Calculated properties

Q: What does DFT-LDA give for the rutile polymorph of TiO2 ((110) film clamped to the lattice of WO2, space group Imma, the ideal rutile cell's axes a ≤ b, single domain at 0 K and fixed strain) (remark: the same calculation in r2SCAN+rVV10 missed its lab check; undoped rutile TiO2 comes out much too soft)?
A: The mean static dielectric constant ε_0 is 57.5, the static dielectric constant perpendicular to the film is 58.1, the static relative permittivity along the a axis is 44.5, the static κ along the b axis is 44.5 and the static permittivity parallel to the c axis is 83.6.

Q: What does harmonic transition-state theory on RPBE//rev-vdW-DF2 give for the reaction Rh(EtCp)(cod)* → Rh(cyclo[CCH2CH2CHCHCH2CH2CH])(EtCp)* + H* on Rh(211) (cod: 1,5-cyclooctadiene) (remark: the reactant is unbound in this method, so this means little)?
A: The log10(k_f/s⁻¹) at 200 °C is 7.4, the log10(k_f/s⁻¹) at 300 °C is 8.4 and the log10(k_f/s⁻¹) at 400 °C is 9.1.

Task: estimate the transition-state theory on ωB97M-V//PBE0-D3(BJ) result for the gas-phase reaction SnH3Br → SnH2 + HBr (remark: not checked against measurements).
Answer: log10 of the high-pressure-limit rate constant in s⁻¹ at 200 °C -8.2, log10 of the high-pressure-limit rate constant in s⁻¹ at 300 °C -4.3 and log10 of the high-pressure-limit rate constant in s⁻¹ at 400 °C -1.6

Q: What does optB88-vdW//r2SCAN+rVV10 give for the reaction [C5H7O2]* + HfCp(NMe2)3 → NMe2* + [C5H7O2]Hf(C5H5)(NMe2)2* (HfCp(NMe2)3 = (cyclopentadienyl)tris(dimethylamido)hafnium) at a full inhibitor layer of acetylacetone (enol) (bound by Hacac → C5H7O2* + ½ H2; 2.7 per nm²), less one molecule per cell, on clean Cu(111) surface (1.48 nm² cell) (remark: not checked against measurements; a product has no bond to the surface, and might desorb)?
A: The reaction energy to the adsorbed products, relative to the separated reactants is -1.85 eV.

Q: What does DD-PBE0 on r2SCAN geometries give for an extra Mg atom in amorphous sp²-bonded BN (Fermi level at mid-gap) (remark: not checked against measurements; the glass is a bond-switching model; no lower charge was tried)?
A: The most stable charge state is 0.00 e.

Task: estimate the RPBE//r2SCAN+rVV10 result for the removal of one surface atom as GaCl3(g) on initially bare (10-10) surface of GaN after replacing 2.0 N per nm² with 3 Cl each (0.99 nm² cell) (remark: not checked against measurements; an upper bound).
Answer: E_removal (easiest site found, any ligands from the surface) 3.08 eV

Task: estimate the hybrid DFT (HSE06) result for Al on C's site next to O on C's site in C [Fd-3m] (in its lowest form at each charge).
Answer: Fermi level above E_V at which the stable charge state changes between +1 and 0, for a hydrostatic volume change of -1.5% 1.103 eV, Fermi level above E_V at which the stable charge state changes between +1 and 0, for a hydrostatic volume change of +1.5% 1.009 eV, charge transition level ε(+1/0) relative to the VBM at -2% biaxial strain in the (001) plane, most favorable defect orientation 0.754 eV, charge transition level ε(+1/0) relative to the VBM at +2% biaxial strain in the (001) plane, most favorable defect orientation 0.578 eV, ε(+1/0) − E_VBM for the lowest-energy orientation under [110] uniaxial stress at -1% strain 0.994 eV and ε(+1/0) − E_VBM for the lowest-energy orientation under [110] uniaxial stress at +1% strain 0.877 eV

Task: estimate the r2SCAN with semicore states result for an In atom (bonded to 6 O at 2.11 to 2.38 Å) in amorphous In-Zn oxide (In:Zn = 1:3) (defect-free, quenched sample 2) (remark: such values missed their lab check, which had only other elements; a learned potential made the glass).
Answer: ¹¹⁵In NQCC (C_Q) 236 MHz

Q: What does r2SCAN+rVV10 give for the reaction Mo(CO)6 → Mo(CO)5* + CO* at a full inhibitor layer of hexafluoroacetylacetone (enol) (bound by Hhfac → C5HO2F6* + ½ H2; 2.6 per nm²), less one molecule per cell, on clean Mo(110) surface (1.54 nm² cell) (remark: not checked against measurements; the top may be a constrained point on the way into the layer)?
A: The E_TS relative to the separated reactants is -0.70 eV and the transition-state energy difference between the inhibited and uninhibited surfaces (inhibited − uninhibited, each at its best site) is 4.62 eV.

Q: What does a collision-limit estimate on PBE0-D3(BJ) give for the gas-phase reaction Co(nacnac)2 → Co(nacnac) + nacnac (nacnac: N,N'-dimethyl-2,4-pentanediiminato) (remark: not checked against measurements)?
A: The upper limit of log10 k∞ (k∞ in s⁻¹) at 200 °C is -25.9, the upper limit of log10 k∞ (k∞ in s⁻¹) at 300 °C is -17.6 and the upper limit of log10 k∞ (k∞ in s⁻¹) at 400 °C is -11.8.

Q: What does scalar-relativistic LDA give for the Ne + Os system (two neutral atoms in free space) (lowest electronic state found, head-on collision, by centre-of-mass energy) (remark: not checked against measurements; lacks spin-orbit coupling, which matters here)?
A: The minimum interatomic separation R_min in a collision at 1 eV is 2.006 Å, the minimum interatomic separation R_min in a collision at 3 eV is 1.721 Å, the minimum interatomic separation R_min in a collision at 10 eV is 1.442 Å, the minimum interatomic separation R_min in a collision at 30 eV is 1.204 Å and the minimum interatomic separation R_min in a collision at 100 eV is 0.948 Å.

Q: What does HISS give for interstitial C near the interface of SiO2 on the polar faces of 4H-SiC (0.9 Å into the amorphous SiO2 from interface 2, the C face, (000-1), of 4H-SiC against SiO2, bonded to 2 O + 1 Si at charge +1, bonded to 2 O + 2 Si at charge -2, Fermi level at the VBM of 4H-SiC, against graphite) (remark: one site in one model; includes a wider rearrangement of the stack; the defect moves or rebonds away from this site; not converged with the cell's size; not checked against measurements)?
A: The E^f (q = -2) is 10.51 eV.

Task: estimate the DFT (r2SCAN) result for an O atom (bonded to 3 In and 1 Zn; 3.71 Å from the defect) at an O vacancy holding two H (charge 0; as two H on metals; the missing O was bonded to 4 In; nearest metals In at 2.1 Å, In at 2.2 Å, In at 2.7 Å, In at 3.0 Å and In at 3.5 Å) in amorphous InZnO_x (In/Zn = 2/1) (remark: such values missed their lab check; a learned potential made the glass; the structure isn't a minimum in HSE06; the sign means little, as η is near 1).
Answer: NQCC C_Q for ¹⁷O 2.66 MHz and η (EFG) 0.93

Q: What does ωB97M-V//PBE0-D3(BJ) give for the gas-phase reaction CH3NHCHCH2 → CH3NH2 + C2H2 (remark: not checked against measurements)?
A: The Δ_rH(298 K) is 161.8 kJ/mol.

Task: estimate the DFT (r2SCAN) result for D019 Al3Y(0001) with 16.0 O atoms per nm², deposited at random and annealed (mean of 2 samples, 137 Å² surface cell).
Answer: mean Al-O nearest-neighbour distance for bonds between added atoms and the substrate 1.80 Å and mean Y-O nearest-neighbour distance for bonds between added atoms and the substrate 2.30 Å

Task: estimate the rev-vdW-DF2 result for the band of the O-H stretch of OH bonded to Hf and Si (one mode per cell) at the reacting site after the step O-HfCl3* + NH3 → O-HfCl2(NH2)* + HCl (earlier: HfCl4 binds at O-H and loses Cl as HCl) on hydroxylated α-cristobalite SiO2(101) (single silanols, 4.9 OH/nm²) (1.6 nm² cell) (remark: such values missed their lab check in r2SCAN+rVV10; the product may have lower forms).
Answer: harmonic wavenumber 3541 1/cm

Task: estimate the HSE06 on r2SCAN geometries (VASP) result for Si solute atom at an P lattice site, coherent TB on (111), in indium phosphide (InP) [No. 216] (a rotation twin, charge -1, relative to its site in the bulk on the polar fault's lower-energy side) (remark: not checked against measurements; uncertain by about 0.005 eV from the potential step across the fault).
Answer: relative energy of the site with local hexagonal stacking 1.3 Å from the fault midplane on the cation-face side 0.022 eV and relative energy of the site in a cubic-stacked layer 2.1 Å from the fault centre towards the anion-terminated face 0.005 eV

Q: What does scalar-relativistic r2SCAN give for an isolated pair of neutral Pd and Re atoms (lowest electronic state found, positive if the Re end is positive)?
A: The electric dipole moment at an internuclear distance of 0.9 Å is 1.75 D, the electric dipole moment at an internuclear distance of 1 Å is 1.73 D, the electric dipole moment at an internuclear distance of 1.1 Å is 1.02 D, the electric dipole moment at an internuclear distance of 1.2 Å is -0.24 D, the electric dipole moment at an internuclear distance of 1.3 Å is -0.32 D and the electric dipole moment at an internuclear distance of 1.4 Å is -0.36 D.

Task: estimate the DFT (r2SCAN) result for an O vacancy holding one H (charge -1; with two electrons trapped on metals) in amorphous InZnO_x (In/Zn = 1/2) (remark: not checked against measurements; a learned potential made the glass; without the cell's charged background, about 0.2 eV higher per unit of positive charge; with the core hole its sign may differ; most sites may ionize in a larger cell; most sites are probably less stable than at charge +1).
Answer: initial-state O 1s BE shift (avg. over O within 4 Å of the defect vs. same atoms without it, avg. of 4 sites) -0.01 eV, minimum over 4 defect sites of the mean initial-state O 1s core-level binding-energy shift of O atoms within 4 Å of the defect, relative to the same atoms without the defect -0.11 eV and initial-state O 1s ⟨E_B(with defect) − E_B(without defect)⟩ over the same O atoms within 4 Å of the defect (maximum of 4 sites) 0.07 eV

Q: What does DD-PBE0 on HSE06 geometries give for a Cu_In center in bixbyite indium oxide (charge -1, spin 1/2, on the In site with 6 O at a mean 2.19 Å, about C2 symmetry, nucleus: Cu with 4 O at 1.99 to 2.17 Å, part of the defect and with the most spin) (remark: not checked against measurements)?
A: The e²Qq/h for ⁶³Cu is 110 MHz.

Task: estimate the ωB97M-V//ωB97X-D3(BJ) result for the gas-phase dissociation GaH(NEtMe)⁺ → GaH + NEtMe⁺ (rearranged) (remark: not checked against measurements).
Answer: E_diss at 0 K 0.45 eV

Task: estimate the ωB97M-V/SMD//B3LYP-D4 result for the aqueous oxidation of the Si-B bond of SiH2(OH)-BH3⁻ (a cluster model of boron-doped silicon) by HO2⁻ (3 further explicit waters, etchant at 1 mol/L, one-step oxidation) (remark: this method missed its lab check; continuum solvation is poor at so high a charge).
Answer: ΔG(separated reactants → reactant complex) at 25 °C 18.1 kJ/mol, Gibbs energy of the transition state relative to the separated reactants (Si-O forms, B-O forms, Si-B breaks, O-O breaks and H transfer, 25 °C) 87.8 kJ/mol and Gibbs free energy of the product complex relative to the separated reactants at 25 °C -470.7 kJ/mol

Q: What does DFT (r2SCAN) give for a Mg_Zr center in monoclinic zirconia [No. 14] (charge -2)?
A: The d(Mg–O) to the closest O atom is 2.03 Å, the Mg–O stretching force constant for the nearest O atom is 3.0 eV/Å², the distance between Mg and its 2nd closest neighboring O atom is 2.09 Å, the bond-stretching force constant between magnesium and its 2nd closest oxygen atom is 1.2 eV/Å², the distance between Mg and its 3rd closest O neighbor is 2.15 Å and the Mg–O bond-stretching force constant k (3rd closest O atom) is 0.4 eV/Å².

Task: estimate the PBEsol (partly with r2SCAN force constants) + T-matrix and Boltzmann transport result for an Al_Ga center in indium gallium zinc oxide (ZnInGaO4) [No. 160] (ordered model, neutral, 1e20 defects/cm³, averaged over directions) (remark: the same calculation in r2SCAN missed its lab check; the real, disordered material conducts heat much less well).
Answer: lattice thermal conductivity (LTC) at T = 200 K 39.0 W/mK, lattice thermal conductivity (LTC) at T = 400 K 15.8 W/mK and lattice thermal conductivity (LTC) at T = 600 K 9.85 W/mK

Q: What does r2SCAN+rVV10 give for one Ca atom on free-standing graphene with a four-atom vacancy (one C plus its three nearest neighbours removed) whose 6 rim atoms each carry one H (where it lands) (remark: this method missed its lab check)?
A: The distance from the sheet's mid-plane is 0.79 Å.

Q: What does RPBE give for an O vacancy in the near-interface region of SiO2 on polar-face GaN (0.7 Å into the amorphous SiO2 from interface 1, the Ga face, (0001), of GaN against SiO2, total charge 0, reaction: the O vacancy + H2 → 2 H on its cations) (remark: one path at one site in one model; not checked against measurements)?
A: The forward barrier height is 0.34 eV, the E_TS − E_FS is 1.46 eV and the energy change of the reaction (products minus reactants) is -1.12 eV.

Task: estimate the r2SCAN-D4/SMD//B3LYP-D4 result for the Ge–H oxidation reaction of GeH(GeH3)(OH)-H (a model cluster for germanium) with the HO2⁻ ion in aqueous solution (3 further explicit waters, etchant at 1 mol/L, an alternative to the lowest path found, one-step oxidation) (remark: this method missed its lab check; ωB97M-V's barriers for Ge and SiGe are far above those from measured etch rates).
Answer: Δ‡G at 25 °C (greatest increase from the reactants or any preceding local minimum) 69.3 kJ/mol

Task: estimate the B2GP-PLYP-D3(BJ)//ωB97X-D3(BJ) result for FeCl⁻ formation from gaseous FeCl(CO) by electron-induced dipolar dissociation with loss of CO⁺ (remark: not checked against measurements; spin-contaminated).
Answer: thermodynamic energy threshold E_thr at 0 K 13.84 eV

Task: estimate the PBE0-D3(BJ)/SMD//B3LYP-D4 with 12 explicit outer waters result for the aqueous equilibrium [CrO2F3]⁻ + HF ⇌ [CrOF4(OH)]⁻ (remark: not checked against measurements, and ωB97M-V/SMD's mean absolute error on binding constants is 1.8 log units; a relaxation didn't converge; a species often fell apart among outer waters).
Answer: decadic logarithm of K_eq at 25 °C -24.5

Q: What does r2SCAN+rVV10 give for the reaction Si-H + HF → Si-F + H2 of one molecule with one Si-H bond in amorphous H12Si108 (a-Si:H, 10 at.% H) (at one 1.5 Å bond picked for a low product, with the attacked Si bonded to 1 H and 3 Si, and the leaving H to 1 Si) (remark: not checked against measurements; a learned potential made the glass; some cells of the glass have a lower form)?
A: The ΔE(free molecule + empty glass → pre-reaction complex) is -0.36 eV.

Task: estimate the harmonic transition-state theory on optB88-vdW//rev-vdW-DF2 result for the surface reaction CCHCHCCHC_ads → CCHCHC_ads + CHC_ads over Ru(0001) (remark: the same calculation in rev-vdW-DF2 missed its lab check on barriers).
Answer: log10(k_f/s⁻¹) at 200 °C 1.7, log10(k_f/s⁻¹) at 300 °C 3.8, log10(k_f/s⁻¹) at 400 °C 5.3 and lg(k_rev/s⁻¹) at 300 °C, site-normalised, unit coverages 2.9

Q: What does HSE06 on r2SCAN geometries give for a Zn atom (bonded to 4 O at 1.91 to 2.06 Å) (the higher in coupling of 2 such) in amorphous GaZnO_x (Ga/Zn = 1/5) (defect-free, quenched sample 2) (remark: such values missed their lab check; a learned potential made the glass)?
A: The nuclear quadrupole coupling constant C_Q of ⁶⁷Zn is 23.9 MHz.